Calculated properties

We ran rev-vdW-DF2 on Mo on W's site beside a vacancy of S in free-standing monolayer 2H-WS2 and found that its most stable charge with Fermi level in mid gap is 0.00 e.
When pyrrole adsorbed on amorphous SiO2 with 2.1 OSiMe3 and 2.1 OH per nm² (non-dissociative adsorption, θ = 0.69 nm⁻²) is calculated with RPBE-D3//r2SCAN+rVV10 (remark: not checked against measurements; distant slab atoms move, so it may depend on the cell's size; one small patch, and a learned potential made the glass; the surface is metastable, as it has a lower form), the adsorption energy (negative if bound) is -0.54 eV.